First-principles data

r²SCAN+rVV10 gives Ba3AgSn3 in C2/m a density of 5.85 g/cm^3, a formation energy with respect to competing phases of 26 meV per atom, a cohesion energy of 3.62 eV/atom and a DOS at E$_{F}$ of 0.37 per eV per atom. r²SCAN+rVV10 gives Ca$_{2}$SiS$_{4}$ in Pnma, No. 62 a mean atomic volume of 24.3 A^3/atom. DFT-r2SCAN predicts that a (110)-oriented surface of Mn$_{5}$Si$_{2}$ in P4$_{1}$2$_{1}$2, No. 92 has a vacuum work function of 3.99 eV. DFT-r2SCAN gives CdZn$_{4}$Se$_{5}$ in I$\bar{4}$, No. 82 an ion-clamped dielectric constant (r²SCAN) of 6.44.